| crystal | symmetry | case | method | remark | result |
|---|---|---|---|---|---|
| MgMn2NbO6 | P1 | - | DFT-HSE06 | - | calculated E_g 2.85 eV |
| Pb4S3Te | C2/m | -0.75% uniaxial strain along [100] | DFT-r2SCAN | - | calculated E_g 0.76 eV |
| Sc5AgS8 | F-43m | +1% biaxial strain in the (111) plane | DFT-r2SCAN | - | E_strain 1.511 meV per atom; mean in-plane stress σ_∥ (positive = tensile) 1.170 GPa |
| Sc4In2GaN7 | I4mm | - | PET-OMAD-S (machine-learned potential) | - | V/N 11.4 Å3/atom |
| Ni2CuIn4 | R-3m | - | DFT-r2SCAN | - | mean nearest-neighbour (NN) spacing 2.552 angstrom; unit-cell edge length a 4.209 angstrom; avg. 1NN shell distance (In site) 2.844 angstrom |
| C6Al2Cl10N2S4 | P-1 | - | DD-r²SCANH | - | calculated E_g 2.52 eV |
| WPtS2Se2 | Pm | - | PET-OMat-S (machine-learned potential) | doubtful: it includes the strain energy of another functional's geometry | E_f -0.24 eV/atom |
| Hf2SnO | Fdd2 | - | MS-PBEl | - | density of states N(E) averaged over approximately E_F ± 0.2 eV 0.273 states/eV per atom |
| Cu3Au-type PtCu3 | - | +1% biaxial strain in the (110) plane | TM | doubtful | avg. Fermi velocity v_F 5.110 10⁵ m/s |
| MnRu2Zn | Fm-3m | - | DFT-r2SCAN | not the ground state; doubtful | elastic Debye temperature θ_D 406.1 K |
| Mg3Y2O6 | R3m | - | MACE-MPA-0 (machine-learned potential) | - | E_f -3.04 eV/atom |
| TaPt2 | Immm | - | rSCAN | doubtful: it includes the strain energy of another functional's geometry | E_f -0.79 eV/atom |